InGaZnO4 in a low-density amorphous state at 5.53 g/cm³, O atom (bonded to 2 Ga and 1 Zn at 1.80 to 2.03 Å), defect-free, quenched sample 1 by r2SCAN with semicore states (remark: such values missed their lab check; a learned potential made the glass) -> C_Q(¹⁷O) 4.63 MHz